| compound | symmetry | functional | result | experiment |
|---|---|---|---|---|
| CsMn2P2 | I4/mmm | PBE | magnetic moment 0.73 μB/atom | - |
| monoclinic NaO<sub>2</sub>S | No. 13 | r2SCAN+rVV10 | density 2.53 g/cm³; energy above competing phases 186 meV/atom; cohesive energy 4.05 eV/atom | density 2.37 g/cm³ |
| CaMnPb | P4/nmm | r2SCAN | density 6.44 g/cm³; energy above competing phases 6 meV/atom; cohesive energy 3.14 eV/atom | - |
| triclinic Br<sub>7</sub>H<sub>7</sub>N<sub>2</sub>Si<sub>3</sub> | No. 1 | r2SCAN+D4 | volume 22.8 Å³/atom | - |
| orthorhombic Fe<sub>2</sub>VO<sub>4</sub> (vanadium ferrite) | No. 44 | r2SCAN | density 5.13 g/cm³; energy above competing phases -3 meV/atom; cohesive energy 5.60 eV/atom | - |
| tetragonal CuFSrTe | No. 129 | HSE06 | calculated least direct gap 2.54 eV | - |
| tetragonal Rh<sub>2</sub>Sb<sub>2</sub>Sr | No. 139 | r2SCAN | volume 22.9 Å³/atom | - |
| hexagonal TiP<sub>2</sub> (titanium diphosphide) | No. 189 | r2SCAN | magnetic moment 0.00 μB/atom | - |
| tetragonal AgF<sub>2</sub> (silver(II) fluoride) | No. 92 | a study of an altermagnet's splitting in HSE06 (with r2SCAN's k-mesh correction) | mean altermagnetic splitting in HSE06 0.070 eV | - |
| orthorhombic Cl<sub>3</sub>NaV | No. 63 | r2SCAN | magnetic moment 0.00 μB/atom | - |
| tetragonal AgCsF<sub>5</sub> | No. 129 | r2SCAN | largest atomic moment 0.14 μB; magnetisation 0.00 T; lead of parallel spins over the best other order -3 meV per magnetic atom | - |
| Rb₂LiCoF₆ | #225 | r2SCAN | magnetic moment 0.00 μB/atom | - |